Compound	Functional	Result
copper scandium oxide (10-10) deposited on ScAl3C3(0001)	r2SCAN+rVV10 with HSE06 band edges	valence-band edge of CuScO2 above that of ScAl3C3 -3.07 eV; conduction-band edge of CuScO2 above that of ScAl3C3 -0.145 eV
copper aluminum diselenide (110) deposited on copper tantalum sulfide (110)	r2SCAN+rVV10 with HSE06 band edges	valence-band edge of CuAlSe2 above that of Cu3TaS4 0.0860 eV; conduction-band edge of CuAlSe2 above that of Cu3TaS4 -0.451 eV
magnesium oxide (100) deposited on K2PtS2(011)	r2SCAN+rVV10 with HSE06 band edges	valence-band edge of MgO above that of K2PtS2 -1.95 eV; conduction-band edge of MgO above that of K2PtS2 2.34 eV
boron arsenide (111)A deposited on beryllium sulfide (111)B, coincidence cell 2	r2SCAN+rVV10 with HSE06 band edges	valence-band edge of BAs above that of BeS 2.97 eV; conduction-band edge of BAs above that of BeS 0.642 eV